Simulation summary

compound & space group & theory & result \\
\hline
Ti$_{4}$CuC$_{2}$ & No. 63 & r2SCAN meta-GGA & worst-axis resistivity scaling figure of merit ρ$_{0}$ × λ 34.2 ×10⁻¹⁶ Ω m² \\
Tl₂Y₂UTe₆ & #12 & r2SCAN+rVV10 & minimum uranium–tellurium bond distance d$_{min}$ 3.07 Å; minimum yttrium–tellurium bond distance d$_{min}$ 3.08 Å; minimum thallium–tellurium bond distance d$_{min}$ 3.41 Å \\
FePt$_{6}$Zn & No. 123 & r2SCAN with spin–orbit coupling & anisotropy constant K 1.29 MJ/m³; E$_{MAE}$ 0.94 meV per magnetic atom; anisotropy field B$_{a}$ 6.9 T; magnetic hardness parameter 2.70; theoretical limit of the magnetic energy product (BH)_max 44 kJ/m³; μ₀M_spin 0.47 T \\
K$_{2}$Cd$_{2}$SeS$_{2}$ & No. 12 & HSE06 hybrid DFT & computed lowest direct bandgap 1.82 eV; bandgap calculated with spin–orbit coupling (SOC) 1.77 eV \\
RbNpMoO$_{6}$ & No. 12 & HSE06 hybrid DFT & computed bandgap 0.31 eV \\
YFeCoB$_{2}$ & No. 119 & r2SCAN meta-GGA & number of electrons in occupied 4d states per Y atom 1.9; barycentre of the filled part of the Y 4d band referenced to the Fermi energy -3.02 eV; number of electrons in occupied 3d states per Fe atom 6.9; barycentre of the filled part of the Fe 3d band referenced to the Fermi energy -1.98 eV; number of electrons in occupied 3d states per Co atom 7.9; barycentre of the filled part of the Co 3d band referenced to the Fermi energy -2.20 eV \\
Nb6MoPt & Pm-3 & r2SCAN meta-GGA & enthalpy of formation -0.24 eV per atom \\
Rh5In2As & Pbam & r2SCAN meta-GGA & number of electrons in occupied 4s states per As atom 1.5; barycentre of the filled part of the As 4s band referenced to the Fermi energy -12.44 eV; number of electrons in occupied 4p states per As atom 3.3; barycentre of the filled part of the As 4p band referenced to the Fermi energy -5.08 eV \\
VNi$_{4}$Ga & No. 12 & r2SCAN meta-GGA & real part of the relative permittivity at 633 nm 5.3; imaginary part of the dielectric constant at a wavelength of 633 nm 41 \\
Fe$_{3}$Ni$_{6}$Zn & No. 11 & r2SCAN meta-GGA & worst-axis resistivity scaling figure of merit ρ$_{0}$ × λ 14.1 ×10⁻¹⁶ Ω m²; charge-current spin polarization P$_{j}$ 80 % \\
Ba$_{2}$CeTa$_{2}$N$_{6}$ & No. 139 & r2SCAN meta-GGA & m* of holes parallel to the (001) plane 0.82 m₀ \\
Nb3Al2N & P4132 & r2SCAN meta-GGA & Nb-site V$_{zz}$ 9.56 ×10²¹ V/m²; (V$_{xx}$ − V$_{yy}$)/V$_{zz}$ at the Nb site 0.32; Nb NQCC (absolute value) 74.0 MHz; maximum niobium nuclear quadrupole resonance (NQR) frequency 12.2 MHz; Al-site V$_{zz}$ -1.07 ×10²¹ V/m²; (V$_{xx}$ − V$_{yy}$)/V$_{zz}$ at the Al site 0.00 \\
BaAgZnF$_{7}$ & No. 14 & r2SCAN meta-GGA & distance to the convex hull 22 meV/atom; atomisation energy per atom 3.78 eV per atom; ρ 5.34 g/cc \\
CdFeNpO6 & P42nm & r2SCAN+U & minimum neptunium–oxygen bond distance d$_{min}$ 2.01 Å; minimum iron–oxygen bond distance d$_{min}$ 2.02 Å; minimum cadmium–oxygen bond distance d$_{min}$ 2.21 Å \\
Zr$_{3}$Al & No. 59 & r2SCAN meta-GGA & average interband ε₂ between 800 and 2500 nm 47 \\
Y$_{2}$MgCu$_{2}$ & No. 65 & r2SCAN meta-GGA & real part of the relative permittivity at 633 nm -5.4; imaginary part of the dielectric constant at a wavelength of 633 nm 12 \\